[r²SCAN+rVV10] WS2-MoS2-WS2 sandwich structure with AbA-CaC-AcA stacking order from bottom to top, site order bottom to top, uppercase = anion, coherently strained layers (remark: not checked against measurements): fraction of the CBM state localized on layer 2 from the bottom = 100 %, fraction of the CBM state localized on layer 3 from the bottom = 0.00 %
[rev-vdW-DF2 with spin-orbit coupling] AbA-CaC-AbA polytype of 3-layer MoS2, stacking listed bottom to top, anions in uppercase (remark: not checked against measurements): fraction of the CBM state localized on layer 2 from the bottom = 57 %, fraction of the CBM state localized on layer 3 from the bottom = 22 %
[r²SCAN+rVV10] 3-layer stack of GaS in AbbA BaaB AbbA stacking, stacking listed bottom to top, anions in uppercase (remark: not checked against measurements): fraction of the CBM state localized on layer 2 from the bottom = 53 %, fraction of the CBM state localized on layer 3 from the bottom = 24 %
[r²SCAN+rVV10] 3-layer stack of InSe in AbbA BccB AbbA stacking, stacking listed bottom to top, anions in uppercase (remark: not checked against measurements): fraction of the CBM state localized on layer 2 from the bottom = 41 %, fraction of the CBM state localized on layer 3 from the bottom = 29 %
[HSE06 on r²SCAN+rVV10 geometries] AbA-CaC-AbA polytype of 3-layer WSe2, stacking listed bottom to top, anions in uppercase (remark: not checked against measurements): fraction of the CBM state localized on layer 2 from the bottom = 54 %, fraction of the CBM state localized on layer 3 from the bottom = 23 %
[HSE06 on r²SCAN+rVV10 geometries] stack of α-In2Se3 (fourfold side down), α-In2Se3 (fourfold side down) and α-In2Se3 (fourfold side up) (bottom to top) in AbBcA BaAcB AcBbA stacking, stacking listed bottom to top, anions in uppercase (remark: not checked against measurements): fraction of the CBM state localized on layer 2 from the bottom = 7 %, fraction of the CBM state localized on layer 3 from the bottom = 1 %
[rev-vdW-DF2 with spin-orbit coupling] a 3-layer stack of GaSe in AbbA BccB CaaC stacking, sites lettered from the bottom, anions in capitals (remark: not checked against measurements): fraction of the CBM state localized on layer 2 from the bottom = 38 %, fraction of the CBM state localized on layer 3 from the bottom = 30 %
[rev-vdW-DF2 with spin-orbit coupling] 3-layer stack of WSi2N4 in AbBcBbA CaAbAaC AbBcBbA stacking, stacking listed bottom to top, anions in uppercase (remark: not checked against measurements): fraction of the CBM state localized on layer 2 from the bottom = 0.00 %, fraction of the CBM state localized on layer 3 from the bottom = 50 %